With HISS, we obtain for CrNiIrPt intermetallic (space group Pmmm, orthorhombic) a magnetic moment of 1.15 μB per atom.